Q: What does harmonic transition-state theory on rev-vdW-DF2 give for the reaction Ir(C2H4)2(acac)* → Ir(C2H4)2* + acac* on Ir(111) precovered with 2.5 acac per nm² (1.61 nm² cell, acac: acetylacetonate) (remark: this method missed its lab check on clean surfaces' barriers; the barrier may be far too high, as the path may not begin at the reactant's lowest pose; may be too fast, as any rise to the separated fragments isn't counted)?
A: The log10(kf/s⁻¹) at 200 °C is -5.5, the log10(kf/s⁻¹) at 300 °C is -2.9, the log10(kf/s⁻¹) at 400 °C is -1.1 and the log10 of the reactive sticking probability at 300 °C, assuming no blocking by the layer is -13.7.

Task: estimate the RPBE result for diffusion of the Al vacancy along the coincidence interface of Al3Sc(111) with N-terminated wurtzite AlN(000-1) (matched at 4:13 surface cells, rotated by 13.9°, AlN strained by 3.2% and 3.2%) (remark: the same calculation in r2SCAN missed its lab check; an idealized interface).
Answer: migration energy along [10-1] 0.77 eV, migration energy along [-12-1] 0.80 eV, lowest activation energy for migration along the boundary minus that in the bulk -0.13 eV and migration barrier in the easiest direction minus the bulk's, plus the segregation energy -0.75 eV

Task: estimate the r2SCAN on HSE06 geometries result for the Ge_La-Vac_O associate in A-La2O3 (charge 0, spin 1/2, on the O site with 4 La at a mean 2.39 Å, about Cs symmetry, nucleus: La with 7 O at 2.40 to 2.74 Å, 5.59 Å from the atom with the most spin) (remark: this charge is never the stable one).
Answer: spin-up minus spin-down electron count in the atom's Voronoi cell 0.003 electrons

Q: What does DFT-HSE06 give for the Be_Si-Sc_Si associate in 4H-SiC (in its lowest form at each charge) (remark: not checked against measurements)?
A: The algebraically smallest eigenvalue of Pij, the elastic dipole tensor, in the -2 charge state with EF at the valence-band edge (positive if the crystal expands) is 8.0 eV, the intermediate principal double-force moment of the defect (elastic dipole, positive = expansive), charge -2, Fermi level at the top of the valence band is 12.6 eV and the P1 in the -2 charge state for EF = Ev (elastic dipole principal values ordered P1 ≥ P2 ≥ P3, positive for dilatation of the crystal) is 13.3 eV.